r2SCAN on HSE06 geometries predicts that C on O's site next to Sn on In's site in bixbyite In2O3 (space group Ia-3) (charge 0, spin 1/2, on the In site with 6 O at a mean 2.18 Å, about C1 symmetry, nucleus: In with 5 O at 2.14 to 2.43 Å and 1 C at 2.18 Å, 2.18 Å from the atom with the most spin) has a NQCC of ¹¹⁵In of -251 MHz and an atomic spin population (Voronoi partitioning) of -0.003 electrons.

ωB97X-D3(BJ) predicts that the gas-phase oxygen transfer Rh(acac)(cod) + N2O → RhO(acac)(cod) + N2 (acac: acetylacetonate, cod: 1,5-cyclooctadiene) (remark: spin-contaminated) has an activation entropy ΔS‡ at 298 K and 1 bar for the singlet pathway from isolated reactants of -145.3 J/(mol K) and a ZPE correction to the singlet barrier height measured from the isolated reactants of -6.5 kJ mol⁻¹.

binary-encounter-Bethe (BEB) theory on G0W0 levels//ωB97X-D3(BJ) predicts that gaseous Al(acac)2 (name: bis(acetylacetonato)aluminium) (remark: this method missed its lab check) has a peak value of the total electron ionisation cross-section Q_ion of 35.0 Å².

r2SCAN + T-matrix and Boltzmann transport gives interstitial Pt in diamond-cubic Ge (space group Fd-3m) (neutral, 1e20 defects/cm³, 300 K, relaxation-time approximation) (remark: this method missed its lab check) a phonon frequency at 50% cumulative lattice thermal conductivity of 1.3 THz and a phonon MFP Λ at κ_cum/κ_L = 50% of 330 nm.

ωB97M-V/SMD//B3LYP-D4 gives B-O bond cleavage in B(OH)₂-OSi(OH)₃ (a borosilicate glass cluster model) by H₃PO₄ with H₃O⁺ in aqueous solution (associative route in 1 M pre-associated etchant with 3 extra explicit solvent waters) (remark: this method missed its lab check) a gas-phase electronic contribution to the activation free energy at 25 °C of -53.9 kJ mol⁻¹, a continuum solvation correction ΔΔG_solv to the free-energy barrier at 25 °C of 34.4 kJ mol⁻¹, a ZPE contribution to ΔG‡ at 25 °C of 18.2 kJ mol⁻¹ and a thermal enthalpy contribution to the Gibbs free energy of activation at 25 °C of -4.9 kJ mol⁻¹.

ωB97M(2) with measured sublimation enthalpies predicts that the reaction 2 WOF4(g) + 3/4 Si2H6(g) → W(s) + WO2F2(g) + 3/2 SiF4(g) + 9/4 H2(g) (remark: the same calculation in ωB97M-V missed its lab check) has a ΔH_rxn(298 K) of -5.15 eV.

HISS predicts that Ta on Hf's site next to interstitial H in HfZrO4 (space group Pc) (net spin 1 μB at charge -1 and 0 μB at charge -2, in a metastable form at charge -2) (remark: a lower electronic state was found; the host also self-traps holes; such values missed their lab check) has a classical (Franck-Condon) emission energy for radiative hole capture at charge -2 of 4.65 eV.

r2SCAN-D4//ωB97X-D3(BJ) gives the gas-phase dissociative ionization e⁻ + ZnMe(SMe) → ZnMe + SMe⁺ (rearranged) + 2 e⁻ (remark: not checked against measurements) a reaction threshold energy from thermochemistry at 0 K of 11.28 eV.

HSE06 on r2SCAN geometries gives an H atom (of a hydroxyl; nearest O at 0.971 and 2.20 Å; its O has In at 2.23 Å (which has 6 O), In at 2.26 Å (5 O)) at interstitial H (charge +1; as a hydroxyl; nearest metals In at 2.6 Å, In at 2.6 Å, In at 2.8 Å, Ga at 2.8 Å and Ga at 3.0 Å) in amorphous oxide of In and Ga in the atomic ratio 2:1 (remark: such values missed their lab check, which had only other elements; a learned potential made the glass) a ²H quadrupole coupling constant C_Q of 0.286 MHz and an asymmetry η_Q of the quadrupole coupling tensor of 0.08.

PW6B95-D3(BJ)//ωB97X-D3(BJ) gives the gas-phase proton-transfer reaction MoO₂Cl₂ + CH₃SH → MoO₂(CH₃S)Cl + HCl (remark: the same calculation in ωB97M-V missed its lab check on activation energies) an enthalpy barrier at 298 K with respect to the free reactants on the singlet potential energy surface of 52.1 kJ mol⁻¹.

DD-PBE0 on HSE06 geometries predicts that the Sr(Zr)–V(O) complex in monoclinic ZrO₂ (space group P2₁/c) (charge -1, spin 1/2, on the O site with 3 Zr at a mean 2.09 Å, about C1 symmetry, nucleus: Zr with 6 O at 2.07 to 2.18 Å, with the most spin) has an atomic spin population (Voronoi partitioning) of 0.291 electrons.

r²SCAN predicts that the V_Zr–Ar complex in ZrSi₂ (space group Cmcm) (Ar in 10-fold Si coordination) (remark: rough, from a coarse k-mesh) has a defect relaxation volume of 11.2 Å³.

PBE0-D3(BJ)//ωB97X-D3(BJ) gives the reactant complex of the gas-phase reaction MoCp2 + Si(OH)2(OSiH3)2 → MoH(OSi(OH)(OSiH3)2)Cp2 (triplet; second reactant: a molecular model of a geminal silanol; surface modeled: silica) (remark: not checked against measurements) a 298 K enthalpy referenced to the isolated reactants of -44.3 kJ mol⁻¹.

ωB97M-V/SMD//B3LYP-D4 gives the aqueous cleavage of the Sn-O bond of Sn(CH3)2(OH)-OSn(OH)2CH3 (a cluster model of a tin-oxo resist) by H2O2 (keeping its O-O bond) (3 additional explicit water molecules, 1 M etchant, pathway in which the metal first binds the incoming group) (remark: this method missed its lab check; no saddle was found, so a constrained structure stands in for it; includes the metal's uptake of water; the metal may hold too few waters; forms with a further bridge, which can be much lower, were left out) a Gibbs energy of the Sn–O cleavage transition state (TS2) at 25 °C measured from the reactants at infinite separation of 10.0 kJ mol⁻¹.

HSE06 ΔSCF gives a Ge atom (bonded to 3 Si at 2.41 to 2.44 Å; 2.0 Å from the defect's centre; 7.5 Å into the Si0.75Ge0.25 from the Si0.75Ge0.25/SiO2 interface at the channel's lower face) at a Si vacancy (charge -2; 7.3 Å into the Si0.75Ge0.25 from the Si0.75Ge0.25/SiO2 interface at the channel's upper face) in a stack of Si₀.₇₅Ge₀.₂₅(001) channel strained to Si with HfO₂/SiO₂ as gate dielectric (remark: atoms' shifts narrowly missed their lab check; one small model of the interface; the alloy is an ordered stand-in; an unsure alignment; not converged with the cell's size) a defect-induced shift in the Ge 2p binding energy of the same atom of -1.32 eV.

harmonic transition-state theory on rev-vdW-DF2 predicts that the reaction SiH3CH3* → SiH2CH3* + H* on Si-terminated C54-TiSi2(111) precovered with 17.6 Ti per nm² (1.36 nm² cell) (remark: this method missed its lab check on clean surfaces' barriers; the program warned about an electronic state) has a log10 of the reaction probability per incident gas molecule at 300 °C of 0.0.

HSE06 + transition-state theory with r2SCAN prefactors gives amorphous gallium zinc oxide (1:1 Ga:Zn) with one O replaced by F (site-averaged) (remark: a learned potential made the glass; not checked against measurements; a lower hop is often missed; one hop doesn't show how mobile it is) a log10 ν for the lowest-barrier F move to another site, ν in s⁻¹, q = +1, at 100 °C of -7.9, a log10 ν for the lowest-barrier F move to another site, ν in s⁻¹, q = +1, at 250 °C of -1.9 and a log10 ν for the lowest-barrier F move to another site, ν in s⁻¹, q = +1, at 400 °C of 1.5.

r2SCAN+rVV10 on r2SCAN geometries predicts that an interstitial Mn solute atom in hydrogen-containing amorphous silicon nitride (SiN:H, 20% H) (charge state q = +2, electron chemical potential at midgap, average over the cells' most stable sites) (remark: not checked against measurements; the glass is a bond-switching model; the guest binds to a flaw of the glass in some cells) has an E_sol vs. bulk Mn of 1.54 eV and a solution energy relative to a free Mn atom of -1.91 eV.

rev-vdW-DF2 gives AbbA BccB stacking of GaSe-type In₂SeTe (Se-In-In-Te from the bottom) on GaSe-type In₂SeTe (Te-In-In-Se from the bottom) (stacking written from the bottom layer up, anion sites capitalized) (remark: not checked against measurements) an electrostatic potential offset between vacuum plateaus (top minus bottom) of 20.4 mV, an interlayer shear mode (SM) frequency for rigid layers of 13.9 1/cm, a rigid-layer breathing mode frequency of 22.3 1/cm and a mean on-site electrostatic potential of the top layer with respect to that of the bottom layer of 17.9 mV.

B3LYP-D4/C-PCM predicts that Si–Si bond scission in SiH₂(OH)-SiH₃ (Si cluster model) by aqueous F⁻ in the presence of NH₄⁺ (associative route in 1 M pre-associated etchant with 3 extra explicit solvent waters) (remark: this method missed its lab check) has a Gibbs free energy at 25 °C of the upper point relative to the lower point (points taken from the ωB97M-V barrier) of 78.2 kJ mol⁻¹.

r2SCAN with HSE06 band edges predicts that interstitial Au in ferroelectric LiNbO3 (space group R3c) (in the growth that favours it most, with chemical potentials relative to the elements of 0 eV for Au) (remark: a lower state may be missing; not checked against measurements) has an E_f(q = +2, E_F = E_VBM) of -1.36 eV.

rev-vdW-DF2//r2SCAN+rVV10 gives the etch step (*Ge)2(*SiH)Ge(OH) + H2O(g) + H2O(g) → (*Ge)(*SiH)Ge(OH)2 + *GeH + H2O(g) (H2O breaking the Ge-Ge back bond, with a second H2O as the proton's relay) on Si0.5Ge0.5(100)-(2×1), with one H on each dimer atom (1.22 nm² cell) (remark: not checked against measurements; one random arrangement of the alloy) a total binding energy of the two coadsorbed reactants relative to the free molecules and surface (negative if bound) of -0.91 eV, an overall reaction energy (isolated reactants to isolated products) of 0.37 eV, a reaction energy before product desorption (relative to isolated reactants) of -0.09 eV and a desorption energy E_des of the volatile product of 0.45 eV.

DD-RSH-CAM predicts that Re on Mg's site in MgZn7Se8 (space group F-43m) (an ordered alloy) has a nearest-neighbour Re–Se distance, charge state +3 of 2.33 angstrom, a Re dopant offset from the lattice site at q = +3 of 0.02 angstrom, a nearest-neighbour Re–Se distance, charge state +2 of 2.37 angstrom, a Re dopant offset from the lattice site at q = +2 of 0.02 angstrom, a nearest-neighbour Re–Se distance, charge state +1 of 2.41 angstrom and a Re dopant offset from the lattice site at q = +1 of 0.01 angstrom.

RPBE-D3//r2SCAN+rVV10 predicts that WF6 adsorbed on fluorinated bixbyite Y2O3(111), with 9.3 F per nm² (coverage 0.52 per nm², intact) (remark: not checked against measurements; one of several forms of this termination) has an E_slab+ads − E_slab − E_ads,free of -1.16 eV.

PBEsol ΔSCF on r2SCAN+rVV10 geometries predicts that a surface Zn atom (bonded to 3 O; 1.4 Å below the adsorbate-free surface's top heavy atom) beside reacted SiH3(NiPr2) (split into C6H16NSi (on O) and H (on Zn)) on hydroxyl-terminated wurtzite ZnO(0001) with bridging OH at a surface density of 5.6 nm⁻² (adsorption density 0.92 nm⁻²) (remark: its lab check passed, but had no case like this; the slab has an unscreened polarization field; the slab's own field lowers the top's lines by roughly 0.2 eV against the substrate's; its calibration, in a metal, may not carry over; other products may be lower) has a Zn 2p3/2 BE (vs. E_vac of the adsorbate-free surface, one-point calibration to experiment) of 1024.87 eV.

ωB97M-V/C-PCM//B3LYP-D4 gives the aqueous WO₂(OH)-OWO₂OH + OH⁻ reaction (W–O cleavage, WO₃ cluster model) (1 M etchant, +6 explicit H2O, hydrolytic cleavage) (remark: this method missed its lab check; includes the metal's uptake of water; the metal may hold too few waters; forms with a further bridge, which can be much lower, were left out) a reactant-complex free energy at 25 °C, referenced to the free reactants of -168.5 kJ mol⁻¹, a Gibbs energy of the activated complex for tungsten–oxygen bond rupture minus that of the isolated reactants at 25 °C of -132.9 kJ mol⁻¹ and a G(product complex) − G(separated reactants) at 25 °C of -139.5 kJ mol⁻¹.

r2SCAN + T-matrix predicts that vanadium substituting for In in zinc-blende InP (space group F4̄3m) (neutral defect with 2 unpaired electrons) (remark: not checked against measurements; leaves out scattering by the defect's spin or reorientation) has a ν_res, lowest resonant scattering frequency of phonons, sharp or broad, from phase shifts of 2.9 THz.

one-shot HSE06 on r2SCAN+rVV10 orbitals and geometries predicts that a freestanding HfO₂ membrane with (010) faces and 6 cation layers, derived from the polar oIII polymorph (Pca2_1) (c-polar, clean 2×1 slab cell, 1 Ti substituting Hf per 53 Å² cell, dopants mid-film) (remark: not checked against measurements) has a dopant solution energy (rutile TiO₂ consumed, monoclinic HfO₂ formed) of 0.091 eV per Ti.

r2SCAN+rVV10//rev-vdW-DF2 predicts that the reaction IrO3* → IrO2* + O* on Ir(100) (remark: the same calculation in rev-vdW-DF2 missed its lab check; no saddle, as the path falls straight to the products) has an energy barrier of the proposed pathway from the adsorbed reactant of 0.03 eV.

RPBE//rev-vdW-DF2 gives the reaction SiH3CH3* → SiH2CH3* + H* on Si-terminated IrSi(011) (axes b < a < c) precovered with 4.4 PF3 per nm² (slab area 1.57 × 10⁻¹⁴ cm² per cell) an activation barrier for the back reaction starting from separately adsorbed products of 0.60 eV.

PBEsol gives C substituting for Si at the Σ9 (221)[11̄0] symmetric tilt grain boundary of fluorite CoSi₂ (areal solute density 0.79 atoms/nm²) (remark: not checked against measurements) a segregation energy at the most favorable site relative to the corresponding bulk CoSi₂ site, negative if segregating of -1.20 eV.

PBE0-D3(BJ)/SMD//B3LYP-D4 gives Al–N bond cleavage in Al(OH)₂(H₂O)-NH₂ (a cluster model of AlN) by H₃PO₄ in aqueous solution (3 additional explicit water molecules, 1 M etchant, pathway in which the metal first binds the incoming group) (remark: this method missed its lab check; the change with temperature is unreliable; the metal has fewer neighbors than in many solids, so may react far more easily than its film; the metal may hold too few waters; ωB97M-V's barriers on metals are below measured ones) a per-bond log10 TST rate (rate in s⁻¹) for 1 M etchant at T = 80 °C of 7.9 and a per-bond log10 TST rate (rate in s⁻¹) for 1 M etchant at T = 160 °C of 8.2.